First-principles data

sphalerite-type GaN with In occupying 50% of the cation sublattice, σ = 0, single SQS configuration, Ga<sub>24</sub>In<sub>24</sub>N<sub>48</sub> by GGA-PBEsol (remark: not checked against measurements) → energy relative to the wurtzite phase 11.2 meV per formula unit
Y-doped layered hexagonal Al<sub>0.67</sub>Sc<sub>0.33</sub>N (4.17% of cation sites, layers held flat), σ = 0, single SQS configuration, Al<sub>30</sub>Sc<sub>16</sub>Y<sub>2</sub>N<sub>48</sub> by r2SCAN+rVV10 (remark: not checked against measurements) → energy relative to the wurtzite phase 86.7 meV per formula unit
sphalerite-type AlN with Sc occupying 25% of the cation sublattice, σ = 0, single SQS configuration, Al<sub>36</sub>Sc<sub>12</sub>N<sub>48</sub> by r²SCAN (remark: not checked against measurements) → energy relative to the wurtzite phase 98.9 meV per formula unit
sphalerite-type Al<sub>0.83</sub>Sc<sub>0.17</sub>N with Y occupying 12.5% of the cation sublattice, σ = 0, single SQS configuration, Al<sub>34</sub>Sc<sub>8</sub>Y<sub>6</sub>N<sub>48</sub> by r2SCAN+rVV10 (remark: not checked against measurements) → energy relative to the wurtzite phase 102.9 meV per formula unit
Gd-doped layered hexagonal Al<sub>0.83</sub>Sc<sub>0.17</sub>N (2.08% of cation sites, layers held flat), σ = 0, single SQS configuration, Al<sub>39</sub>Sc<sub>8</sub>GdN<sub>48</sub> by GGA-PBEsol (remark: not checked against measurements) → energy relative to the wurtzite phase 113.5 meV per formula unit
layered hexagonal (held flat) GaN with Zn on 25% of the cation sites and Ti on 25% of the cation sites, stress-free, one quasi-random Ga24Zn12Ti12N48 cell by LDA (remark: not checked against measurements) → energy relative to the wurtzite phase 213.4 meV per formula unit
cubic (B1) Al<sub>0.67</sub>Sc<sub>0.33</sub>N with 8.33% cation-site Ca and 8.33% anion-site O substitution, σ = 0, single SQS configuration, Al<sub>28</sub>Sc<sub>16</sub>Ca<sub>4</sub>N<sub>44</sub>O<sub>4</sub> by GGA-PBEsol (remark: the same calculation in r2SCAN+rVV10 missed its lab check) → energy relative to the wurtzite phase 63.7 meV per formula unit
zb-AlN:Zn,V with Zn on 25% and V on 12.5% of cation sites, σ = 0, single SQS configuration, Al<sub>30</sub>Zn<sub>12</sub>V<sub>6</sub>N<sub>48</sub> by LDA (remark: not checked against measurements) → energy relative to the wurtzite phase 31.8 meV per formula unit
Y-substituted AlN in the rocksalt structure (Y cation-site fraction 8.33%), σ = 0, single SQS configuration, Al<sub>44</sub>Y<sub>4</sub>N<sub>48</sub> by r²SCAN (remark: the same calculation in r2SCAN+rVV10 missed its lab check) → energy relative to the wurtzite phase 378.3 meV per formula unit
cubic (B1) Al<sub>0.75</sub>Sc<sub>0.25</sub>N with 6.25% Be on the cation sublattice and 2.08% compensating vacancies on the N sublattice, σ = 0, single SQS configuration, Al<sub>33</sub>Sc<sub>12</sub>Be<sub>3</sub>N<sub>47</sub> by r2SCAN+rVV10 (remark: this method missed its lab check) → energy relative to the wurtzite phase 158.0 meV per formula unit
sphalerite-type AlN with Sc occupying 25% of the cation sublattice, σ = 0, single SQS configuration, Al<sub>36</sub>Sc<sub>12</sub>N<sub>48</sub> by r2SCAN+rVV10 (remark: not checked against measurements) → energy relative to the wurtzite phase 64.8 meV per formula unit
B-substituted AlN in the rocksalt structure (B cation-site fraction 16.7%), σ = 0, single SQS configuration, Al<sub>40</sub>B<sub>8</sub>N<sub>48</sub> by LDA (remark: the same calculation in r2SCAN+rVV10 missed its lab check) → energy relative to the wurtzite phase 319.9 meV per formula unit
Ga-doped layered hexagonal Al<sub>0.83</sub>Sc<sub>0.17</sub>N (8.33% of cation sites, layers held flat), σ = 0, single SQS configuration, Al<sub>36</sub>Sc<sub>8</sub>Ga<sub>4</sub>N<sub>48</sub> by HSE06 on r2SCAN+rVV10 geometries (remark: not checked against measurements) → energy relative to the wurtzite phase 170.5 meV per formula unit
sphalerite-type ZnO with Be occupying 25% of the cation sublattice, σ = 0, single SQS configuration, Zn<sub>36</sub>Be<sub>12</sub>O<sub>48</sub> by HSE06 on r2SCAN+rVV10 geometries (remark: not checked against measurements) → energy relative to the wurtzite phase 18.6 meV per formula unit
Cr-doped layered hexagonal AlN (41.7% of cation sites, layers held flat), σ = 0, single SQS configuration, Al<sub>28</sub>Cr<sub>20</sub>N<sub>48</sub> by HSE06 on r2SCAN+rVV10 geometries (remark: not checked against measurements; a structure wasn't relaxed in its final electronic state; an electronic state is unsure; a structure has almost no gap, so the k-mesh may be too coarse; sensitive to the k-mesh or electronic state) → energy relative to the wurtzite phase -37.8 meV per formula unit
AlN in the zinc blende structure with calcium occupying 8.33% of the cation sites and oxygen 8.33% of the anion sites, σ = 0, single SQS configuration, Al<sub>44</sub>Ca<sub>4</sub>N<sub>44</sub>O<sub>4</sub> by GGA-PBEsol (remark: not checked against measurements) → energy relative to the wurtzite phase 43.9 meV per formula unit